compound & symmetry & case & method & result \\
\hline
Cd3PbSn2Se4Te2 & #5 & - & r²SCAN & ω_max(Γ) of the simulation cell 149.5 1/cm \\
ordered GaAs0.25P0.75 & #215 & - & PBEsol & ω_max(Γ) of the simulation cell 350.8 1/cm; GaP–GaAs mixing energy (F-43m endmembers as reference) 6.084 meV per atom \\
Cs2NaAsBr5Cl & I4mm & - & HSE06 & ω_max(Γ) of the simulation cell 204.5 1/cm; Cs2NaAsBr6–Cs2NaAsCl6 mixing energy (Fm-3m endmembers as reference) 2.051 meV per atom \\
ZrSnO4 & Cmmm & - & PBEsol & ω_max(Γ) of the simulation cell 744.0 1/cm \\
Hg3STe2 & #36 & - & r²SCAN & ω_max(Γ) of the simulation cell 248.7 1/cm \\
Ag2Au2SeS & #6 & - & PBEsol & ω_max(Γ) of the simulation cell 316.5 1/cm \\
Ca2VI6 & P-31m & - & r2SCAN+D3(BJ) & ω_max(Γ) of the simulation cell 211.9 1/cm; maximum local spin moment 2.803 μ_B \\
SrVNO2 & #99 & lattice parameters set to SrNbNO2 values & HSE06 & ω_max(Γ) of the simulation cell 1092 1/cm \\
CaYbCo4Ge4 & Cmmm & - & r²SCAN & ω_max(Γ) of the simulation cell 306.4 1/cm; YbCo2Ge2–CaCo2Ge2 mixing energy (I4/mmm endmembers as reference) 1.067 meV per atom \\
YPdHgGe2 & F222 & - & PET-OMat-S (machine-learned potential) & ω_max(Γ) of the simulation cell 259.8 1/cm \\
BeZnS2 & #115 & - & PBEsol & ω_max(Γ) of the simulation cell 565.7 1/cm; ZnS–BeS mixing energy (F-43m endmembers as reference) 29.45 meV per atom \\
FrCsPtH2 & #63 & - & r²SCAN & ω_max(Γ) of the simulation cell 1978 1/cm; Fr2PtH2–Cs2PtH2 mixing energy (I4/mmm endmembers as reference) 0.565 meV per atom \\